First-principles data

a Si vacancy with added 4 H near the interface of HfO2/SiO2 on Si0.75Ge0.25(001) strained to Si, 3.1 Å into the Si0.75Ge0.25 from interface 1, the upper (001) face of Si0.75Ge0.25 against SiO2
functional: HSE06
remark: one site in one model; not checked against measurements
binding energy (positive if bound) relative to 4 separate atoms of interstitial H 6.6 Å into the Si0.75Ge0.25 (Fermi level at the VBM of Si0.75Ge0.25): 7.65 eV